* LaBiO2Se (P21/m), (010) surface, 8.1 Å film: HSE06 ionization potential 4.78 eV
* Ni<sub>2</sub>ZrSi, (10-10)-oriented film, about 10 Å thick (on the ordered crystal's own axes): r2SCAN density of electronic states g(E) within roughly 0.2 eV on either side of the Fermi level 0.729 states/eV per atom
* Hf2ZrPd9 (P4/mmm), neutral Pd vacancy (site 4 of 4), 24-atom cell, from the pure elements: HSE06 (remark: doubtful: it includes the strain energy of another functional's geometry) energy of formation 2.63 eV
* Fr<sub>2</sub>Se<sub>3</sub> (No. 36), (110)-oriented surface, 13.0 Å film: TASK E<sub>vac</sub> − E<sub>CBM</sub> 1.66 eV
* Cu<sub>2</sub>Ag (No. 139), (101)-oriented surface, 10.6 Å film: HSE06 calculated bandgap 0.00 eV
* MgZnSe2 (Cm), neutral Mg vacancy (site 2 of 2), under +0.8% of biaxial strain in the (10-10) plane ({211} on the underlying cubic axes), 32-atom cell: HSE06 calculated widest band gap in the vicinity of the Fermi level 2.548 eV, calculated energy of the lowest unoccupied state relative to the highest occupied state 0.000 eV
* Ca<sub>2</sub>Sr<sub>3</sub>Ba<sub>4</sub> (No. 12): HISS+SOC calculated bandgap 0.00 eV
* beta-PbO2 (P42/mnm), Au substituting for Pb, 1 in 8: r2SCAN+rVV10 energy of substitution 3.55 eV
* Ga<sub>4</sub>NiPd<sub>2</sub>Ca (No. 166): r2SCAN density of electronic states g(E) within roughly 0.2 eV on either side of the Fermi level 0.335 states/eV per atom
* Pt3AgCu8 (C2/m), (001) surface, 12.8 Å film: HSE06 calculated bandgap 0.00 eV
* Sn<sub>2</sub>Cu<sub>3</sub>Pd<sub>4</sub> (No. 12): PBEsol density of electronic states g(E) within roughly 0.4 eV on either side of the Fermi level 0.315 states/eV per atom, polycrystalline shear modulus in the Voigt-Reuss-Hill approximation 47.64 GPa, isotropic Young's modulus in the Voigt–Reuss–Hill (VRH) scheme 130.3 GPa, Hill-averaged Poisson ratio 0.368, longitudinal sound velocity v<sub>l</sub> (polycrystalline) 4.614 km/s, aggregate shear-wave velocity V<sub>S</sub> 2.109 km/s
* Zn<sub>4</sub>K<sub>2</sub>Cs<sub>2</sub>SbP<sub>3</sub> (No. 8): PET-MAD-S 1.6 (machine-learned potential) cell volume per atom 27.9 Å³ per atom
* Ta<sub>3</sub>Sc<sub>3</sub>CdMg<sub>2</sub> (No. 42): PBEsol average distance between Cd and its 12 nearest neighbours 3.101 Å
* Cs2TeO2F4 (C2/m): MS-PBEl calculated bandgap 3.92 eV
* Hf3TaSiGe (Aem2): MS2 (remark: doubtful: it includes the strain energy of another functional's geometry) E<sub>f</sub> -0.65 eV/atom
* Cr2GaC (R3m), (11-20) surface, 5.6 Å film: PBEsol density of electronic states g(E) within roughly 0.2 eV on either side of the Fermi level 0.820 states/eV per atom, near-E<sub>F</sub> spin polarization 35.37 %
* CrIr2 (Cmcm): PET-OMat-S (machine-learned potential) E<sub>f</sub> -0.22 eV/atom
* ZnAuRh<sub>2</sub>Ba<sub>4</sub> (No. 187), (11-20)-oriented surface, 6.8 Å film: HSE06 (remark: doubtful) density of electronic states g(E) within roughly 0.2 eV on either side of the Fermi level 0.483 states/eV per atom
* Cd<sub>4</sub>SSe<sub>3</sub> (No. 25), neutral S<sub>Se</sub> defect (site 2 of 2), 32-atom cell, from the pure elements: PET-MAD-S 1.6 (machine-learned potential) energy of formation -0.10 eV
* Al<sub>2</sub>BP<sub>2</sub>As (No. 119), (100)-oriented surface, 7.3 Å film: r2SCAN+D4+SOC γ<sub>surf</sub> 0.98 J m-2
* Ru<sub>3</sub>Ti<sub>5</sub> (No. 123), (110)-oriented surface, 6.5 Å film: HSE06 (remark: doubtful: it includes the strain energy of another functional's geometry) γ<sub>surf</sub> 2.53 J m-2
* Ga<sub>4</sub>NiRuY<sub>2</sub> (No. 38), neutral Ru<sub>Ni</sub> defect, 32-atom cell, from the pure elements: PET-OMat-S (machine-learned potential) energy of formation 0.49 eV
* Co2Sb2TeS (P21): r2SCAN ρ 7.555 g/cm3, ⟨d<sub>NN</sub>⟩ 2.444 Å, lattice parameter a 6.265 Å, lattice constant b 6.048 Å, c-axis length 6.296 Å, angle between the a and c axes of the conventional cell 106.2 °
* MgLuAlO4 (R3m): PBEsol E<sub>f</sub> -3.14 eV/atom
* InGa2Sb3 (Cmc21), (110) surface, 8.6 Å film: r2SCAN γ<sub>surf</sub> 0.43 J m-2
* Al1 Ga1 In4 P6 (P3m1), neutral P-site vacancy (site 2 of 6), 48-atom supercell: HSE06 (remark: doubtful) total spin magnetic moment of the cell 0.500 μB, largest single-site spin moment (m<sub>max</sub>) 0.059 μB
* In<sub>4</sub>AgLa<sub>5</sub> (No. 123), (110)-oriented surface, 7.8 Å film: HSE06 (remark: doubtful: it includes the strain energy of another functional's geometry) γ<sub>surf</sub> 0.83 J m-2
* V<sub>2</sub>WTaC<sub>4</sub> (No. 10): OFR2 density of electronic states g(E) within roughly 0.4 eV on either side of the Fermi level 0.505 states/eV per atom
* NbSe<sub>2</sub>Cl<sub>2</sub> (No. 2): rVV10 hole eff. mass (directional harmonic avg.) 2.128 m0
* vanadium(IV) selenide, 2D form: HSE06 calculated widest band gap in the vicinity of the Fermi level 0.882 eV, calculated energy of the lowest unoccupied state relative to the highest occupied state 0.882 eV, largest single-site spin moment (m<sub>max</sub>) 1.276 μB
* CdCu<sub>2</sub>GeSe<sub>3</sub>Te (No. 8): HSE06 (remark: doubtful) calculated widest band gap in the vicinity of the Fermi level 0.762 eV
* Cd<sub>2</sub>MgSTe<sub>2</sub> (No. 8): PET-MAD-S 1.6 (machine-learned potential) polycrystalline shear modulus in the Voigt-Reuss-Hill approximation 13.83 GPa, isotropic Young's modulus in the Voigt–Reuss–Hill (VRH) scheme 37.46 GPa, Hill-averaged Poisson ratio 0.355, longitudinal sound velocity v<sub>l</sub> (polycrystalline) 3.579 km/s, aggregate shear-wave velocity V<sub>S</sub> 1.698 km/s, Debye temperature derived from elastic moduli 181.1 K